Calculated properties

Formula  Symmetry  System  Theory  Remark  Harmonic mean of the directional hole effective masses [m_e]
hexagonal AuScO2  #194  -  DFT-PBEsol  -  0.607
cubic cesium lead triiodide  -  -  SCAN  -  0.142
Ta3NbO10  Pm  -  DFT (LDA)  doubtful  4.949
tetragonal In2GaAl3P6  #115  biaxially strained by -2% in the (110) plane  optB88-vdW  -  0.269